| formula | symmetry | case | theory | remark | result |
|---|---|---|---|---|---|
| SbTeS | C2/m, No. 12 | - | PET-OMAD-S (machine-learned potential) | doubtful: it relaxed to a cell whose proportions differ from the given one's by over 8% | lowest optical phonon at the zone centre (negative if imaginary) 48.00 cm⁻¹ |
| CoPdCu2N | P4/mmm | -1.5% biaxial strain in the (001) plane | DFT (r2SCAN) | - | lowest optical phonon at the zone centre (negative if imaginary) 132.4 cm⁻¹ |
| ScZr4Zn | Cmmm | - | DFT (r2SCAN) | - | lowest optical phonon at the zone centre (negative if imaginary) 77.02 cm⁻¹ |
| Ba3MgO4 | Pmmm, No. 47 | - | rigid-ion Morse (force field) | - | lowest optical phonon at the zone centre (negative if imaginary) -248.7 cm⁻¹ |
| Sc2C3N6 | R-3c, No. 167 | - | hybrid DFT (HSE06) | - | lowest optical phonon at the zone centre (negative if imaginary) 83.90 cm⁻¹ |
| WAl | Fd-3m, No. 227 | - | DFT (PBEsol) | - | lowest optical phonon at the zone centre (negative if imaginary) 151.4 cm⁻¹; electrons' mean free path at 300 K 11.25 nm |
| 4H-germanium | P63/mmc, No. 194 | -2.4% [11-20] uniaxial strain | DFT (PBEsol) | - | lowest optical phonon at the zone centre (negative if imaginary) 45.67 cm⁻¹ |
| K2Li2ZrTe4 | C222, No. 21 | - | DFT (PBEsol) | - | lowest optical phonon at the zone centre (negative if imaginary) 31.02 cm⁻¹; mean electronic relative permittivity 5.307; long-wavelength refractive index (mean over directions) 2.304 |